DFT results

DFT (LDA) gives Ca2C3 in C2/m (remark: doubtful: it includes the strain energy of another functional's geometry) a formation energy of -0.17 eV atom⁻¹. DFT (r2SCAN) predicts that tetragonal SrB2C2 in I4/mcm, No. 140 has a formation energy of -0.42 eV atom⁻¹. r2SCAN+D3(BJ) predicts that monoclinic SbPSSe2 in Cm, No. 8 has a formation energy of -0.12 eV atom⁻¹. DFT (r2SCAN) gives cubic barium fluoride (started as C2/m) a formation energy of -4.21 eV atom⁻¹. Measurements on it find a formation enthalpy of -1209 kJ/mol (298 K). DFT (r2SCAN) gives Ta4CN3 in Cmm2 a formation energy of -1.10 eV atom⁻¹. hybrid DFT (HSE06) gives rhombohedral V6WO12 in R-3, No. 148 a formation energy of -2.61 eV atom⁻¹. r2SCAN+SOC gives orthorhombic Sr2Y2NaAgSe6 in Amm2, No. 38 (remark: doubtful: it includes the strain energy of another functional's geometry) a formation energy of -1.83 eV atom⁻¹. rev-vdW-DF2 predicts that orthorhombic WMoPt2 in Pmmm, No. 47 has a formation energy of -0.24 eV atom⁻¹. DFT (LDA) predicts that monoclinic BaO4 in P2/m, No. 10 has a formation energy of -1.37 eV atom⁻¹. DFT (LDA) gives trigonal Zr3CN2 in P-3m1, No. 164 a formation energy of -1.80 eV atom⁻¹. DFT-PBEsol gives orthorhombic BaLaNi2Ru2Ge4 in C222, No. 21 a formation energy of -0.54 eV atom⁻¹. r2SCAN-L gives hexagonal NbB2 (niobium diboride) in P63/mmc, No. 194 a formation energy of -0.64 eV atom⁻¹. Experiment gives NbB2 (P6/mmm) a formation enthalpy of -60 kcal/mol (298 K). DFT (LDA) predicts that orthorhombic HfIr2 in Cmmm, No. 65 has a formation energy of -0.90 eV atom⁻¹. vdW-DF-cx gives TiMoCu2 in Imm2 (remark: doubtful: it includes the strain energy of another functional's geometry) a formation energy of 0.16 eV atom⁻¹. MS2 predicts that SrCaPCl in P3m1 has a formation energy of -1.79 eV atom⁻¹. RPA@r2SCAN gives cubic BAs in F-43m a formation energy of -0.16 eV atom⁻¹. DFT-PBEsol predicts that triclinic Cd2Hg4Te3SSe2 in P1, No. 1 has a formation energy of -0.27 eV atom⁻¹. SCAN+rVV10 gives rhombohedral ScInSSe in R3m, No. 160 a formation energy of -1.43 eV atom⁻¹. AM05 gives hexagonal Hg3SeTe2 in P63mc, No. 186 (remark: doubtful: it includes the strain energy of another functional's geometry) a formation energy of -0.16 eV atom⁻¹. optPBE-vdW gives tetragonal TaZnAl2 in I-4m2, No. 119 a formation energy of -0.17 eV atom⁻¹. WC predicts that hexagonal Ba3B2Ti3O12 in P-62m, No. 189 (remark: doubtful: it includes the strain energy of another functional's geometry) has a formation energy of -3.01 eV atom⁻¹. PET-MAD-S 1.6 (machine-learned potential) predicts that tetragonal SrTaIr2Al in I-4m2, No. 119 has a formation energy of -0.69 eV atom⁻¹. DFT-PBEsol gives monoclinic Sc2Te2O6ClF in Pm, No. 6 (remark: doubtful: two programs disagree under PBEsol) a formation energy of -2.17 eV atom⁻¹. DFT (r2SCAN) predicts that orthorhombic YScPdAg in Amm2, No. 38 has a formation energy of -0.57 eV atom⁻¹.